Q: What does transition-state theory on RPBE with r²SCAN+rVV10's prefactor give for a Mg adatom on Al(100) (remark: the same calculation in r2SCAN+rVV10 missed its lab check on barriers; the prefactor is assumed, and may be tenfold off)?
A: The surface exchange rate per path for the adatom at 25 °C is 1.1e+09 s⁻¹, the surface exchange rate per path for the adatom at 100 °C is 6.4e+09 s⁻¹, the surface exchange rate per path for the adatom at 250 °C is 4.9e+10 s⁻¹ and the surface exchange rate per path for the adatom at 400 °C is 1.5e+11 s⁻¹.

Task: estimate the transition-state theory on RPBE with r²SCAN+rVV10's prefactor result for a Ga adatom on Au(111) (remark: the same calculation in r2SCAN+rVV10 missed its lab check on barriers; the prefactor is assumed, and may be tenfold off).
Answer: surface exchange rate per path for the adatom at 25 °C 2.2e+08 s⁻¹, surface exchange rate per path for the adatom at 100 °C 1.3e+09 s⁻¹, surface exchange rate per path for the adatom at 250 °C 1e+10 s⁻¹ and surface exchange rate per path for the adatom at 400 °C 3.2e+10 s⁻¹

Task: estimate the transition-state theory on r²SCAN+rVV10 with PBEsol's prefactor result for an Au adatom on Rh(110) (remark: this method missed its lab check on barriers; the slab's magnetism may be an artefact; the prefactor is assumed, and may be tenfold off).
Answer: surface exchange rate per path for the adatom at 25 °C 0.0026 s⁻¹, surface exchange rate per path for the adatom at 100 °C 2.5 s⁻¹, surface exchange rate per path for the adatom at 250 °C 6100 s⁻¹ and surface exchange rate per path for the adatom at 400 °C 470000 s⁻¹

Task: estimate the transition-state theory on r²SCAN+rVV10 result for a single Ru adatom on Cu(111) with 0.25 ML Ag substituted into the top layer (remark: not checked against measurements; the added element's arrangement is assumed; the prefactor is assumed, and may be tenfold off).
Answer: surface exchange rate per path for the adatom at 25 °C 3e-06 s⁻¹, surface exchange rate per path for the adatom at 100 °C 0.012 s⁻¹ and surface exchange rate per path for the adatom at 250 °C 160 s⁻¹

Q: What does transition-state theory on PBEsol with r²SCAN+rVV10's prefactor give for a Ge adatom on Ag(100) (remark: the same calculation in r2SCAN+rVV10 missed its lab check on barriers; the prefactor is assumed, and may be tenfold off)?
A: The surface exchange rate per path for the adatom at 25 °C is 240 s⁻¹, the surface exchange rate per path for the adatom at 100 °C is 26000 s⁻¹, the surface exchange rate per path for the adatom at 250 °C is 5.4e+06 s⁻¹ and the surface exchange rate per path for the adatom at 400 °C is 1.1e+08 s⁻¹.

Task: estimate the transition-state theory on RPBE with PBEsol's prefactor result for a single Co adatom on Ti(0001) under 1.5% of biaxial tension (remark: not checked against measurements; the adatom is metastable, as it's lower once it enters or rearranges the surface; functionals disagree on its spin; the prefactor is assumed, and may be tenfold off).
Answer: surface exchange rate per path for the adatom at 25 °C 5.4e-08 s⁻¹, surface exchange rate per path for the adatom at 100 °C 0.00050 s⁻¹, surface exchange rate per path for the adatom at 250 °C 17 s⁻¹ and surface exchange rate per path for the adatom at 400 °C 5500 s⁻¹

Task: estimate the transition-state theory on r²SCAN+rVV10 result for a single W adatom on 1 ML pseudomorphic Mo/Ta(110) (remark: not checked against measurements; the added element's arrangement is assumed; the prefactor is assumed, and may be tenfold off).
Answer: surface exchange rate per path for the adatom at 25 °C 4.4e-07 s⁻¹, surface exchange rate per path for the adatom at 100 °C 0.0021 s⁻¹, surface exchange rate per path for the adatom at 250 °C 32 s⁻¹ and surface exchange rate per path for the adatom at 400 °C 6700 s⁻¹

Q: What does transition-state theory on RPBE with r²SCAN+rVV10's prefactor give for a single Fe adatom on Mo(211) (remark: the same calculation in r2SCAN+rVV10 missed its lab check on barriers; the prefactor is assumed, and may be tenfold off)?
A: The surface exchange rate per path for the adatom at 25 °C is 2.4e-11 s⁻¹, the surface exchange rate per path for the adatom at 100 °C is 1e-06 s⁻¹, the surface exchange rate per path for the adatom at 250 °C is 0.20 s⁻¹ and the surface exchange rate per path for the adatom at 400 °C is 180 s⁻¹.

Task: estimate the transition-state theory on PBEsol with r²SCAN+rVV10's prefactor result for an Ir adatom on Nb(100) (remark: the same calculation in r2SCAN+rVV10 missed its lab check on barriers; the prefactor is assumed, and may be tenfold off).
Answer: surface exchange rate per path for the adatom at 25 °C 4.3e-12 s⁻¹, surface exchange rate per path for the adatom at 100 °C 2.5e-07 s⁻¹, surface exchange rate per path for the adatom at 250 °C 0.070 s⁻¹ and surface exchange rate per path for the adatom at 400 °C 73 s⁻¹

Task: estimate the transition-state theory on RPBE with r²SCAN+rVV10's prefactor result for a Ge adatom on Ir(100) (remark: the same calculation in r2SCAN+rVV10 missed its lab check on barriers; the prefactor is assumed, and may be tenfold off).
Answer: surface exchange rate per path for the adatom at 25 °C 9.4e-11 s⁻¹, surface exchange rate per path for the adatom at 100 °C 3.3e-06 s⁻¹, surface exchange rate per path for the adatom at 250 °C 0.51 s⁻¹ and surface exchange rate per path for the adatom at 400 °C 390 s⁻¹